Calculated properties

At the r²SCAN level, B₂AsP (space group P4̄m2, #115) shows a density of 4.19 g/cm³, an energy above competing phases of 31 meV/atom and a cohesive energy of 4.92 eV/atom.
According to r²SCAN, Cu₃Sn₂Si₃P₆ (space group I4̄3m, #217) has a density of 4.60 g/cm³, an energy above competing phases of 74 meV/atom and a cohesive energy of 3.89 eV/atom.
According to r²SCAN, AgZnAuSiTe₄ (space group I4̄, #82) has a density of 6.40 g/cm³ and a cohesive energy of 2.88 eV/atom.
According to r²SCAN, NaCa₂Ga₂N₂H (space group I4/mmm, #139) has a density of 3.67 g/cm³, an energy above competing phases of 49 meV/atom, a cohesive energy of 3.52 eV/atom and a states at Fermi level of 0.11 per eV per atom.
According to r²SCAN, LiLaSn (space group F4̄3m, #216) has a density of 5.43 g/cm³, a cohesive energy of 3.56 eV/atom and a states at Fermi level of 0.108 per eV per atom.
According to r²SCAN, PtSe (space group Pm3̄m, #221) has a density of 11.43 g/cm³, an energy above competing phases of 152 meV/atom, a cohesive energy of 4.35 eV/atom and a states at Fermi level of 0.55 per eV per atom.
At the r²SCAN level, Mg₃B₄O (space group R3̄m, #166) shows a density of 2.88 g/cm³, an energy above competing phases of 28 meV/atom, a cohesive energy of 4.94 eV/atom and a states at Fermi level of 0.18 per eV per atom.
At the r2SCAN+rVV10 level, Li3Ir3In2 (space group P-4m2) shows a density of 11.59 g/cm³, an energy above competing phases of 120 meV/atom, a cohesive energy of 4.31 eV/atom and a states at Fermi level of 0.33 per eV per atom.